We ran r2SCAN+D3(BJ) on α-tetrathiafulvalene (C6H4S4) and found that its mh* (harmonic average over directions) is 2.045 m0.
We ran SCAN on K4ThS4 (C2/m) (remark: doubtful) and found that its mh* (harmonic average over directions) is 1.890 m0.
When Ga2HfO5 (Cmcm) is calculated with r2SCAN (remark: doubtful), the mh* (harmonic average over directions) is 1.381 m0.
When BaCuBiS3 (P21/m) (uniaxial [010] strain of +1.5%, laterally clamped) is calculated with PBEsol (remark: doubtful), the mh* (harmonic average over directions) is 1.516 m0.
We ran r2SCAN-L on Pb2CdSn3S6 (C2/m) and found that its mh* (harmonic average over directions) is 0.204 m0 and its optical transition energy (median) is 2.818 eV.
When post-perovskite Al2O3 is calculated with LMBJ, the mh* (harmonic average over directions) is 1.206 m0.
We ran r2SCAN+rVV10 on C4H4Cl2HgN2O (P21/c) (external pressure of 4.5 GPa) (remark: doubtful) and found that its mh* (harmonic average over directions) is 5.244 m0.
When C20H20S2 (P-1) is calculated with HISS (remark: doubtful), the mh* (harmonic average over directions) is 3.377 m0.
We ran PBEsol on InAl3As2P2 (P3m1) (under uniaxial strain of -0.5% in the [11-20] direction) and found that its mh* (harmonic average over directions) is 0.313 m0, its energy difference ΔE with respect to the unstrained lattice is 0.204 meV/atom and its uniaxial normal stress (compression negative) is -0.522 GPa.
When Sr4Hf3O10 (I4/mmm) (external pressure of 15 GPa) is calculated with PBEsol, the mh* (harmonic average over directions) is 1.284 m0.
We ran r2SCAN+rVV10 on Ca4As2BrI (R-3m) and found that its mh* (harmonic average over directions) is 0.625 m0.
We ran GLLB-SC on Sc2Ga4AlInO12 (C2) (uniaxial [100] strain of +2%, laterally clamped) (remark: doubtful: the differences between the cells may be largely numerical noise or rounding) and found that its mh* (harmonic average over directions) is 2.975 m0.
When AgNbO3 (R-3) is calculated with LDA, the mh* (harmonic average over directions) is 2.004 m0.
We ran PBEsol on Al4CO4 (Cmc21) (under uniaxial strain of +1.5% in the [001] direction) (remark: doubtful) and found that its mh* (harmonic average over directions) is 5.841 m0.
When ScGeNO2 (Imma) is calculated with r2SCAN+rVV10, the mh* (harmonic average over directions) is 0.710 m0.
When β-cristobalite SiO2 (I-42d) (+1.2% biaxial strain parallel to (100)) is calculated with HSE06 (remark: doubtful: two programs disagree under PBEsol), the mh* (harmonic average over directions) is 2.266 m0.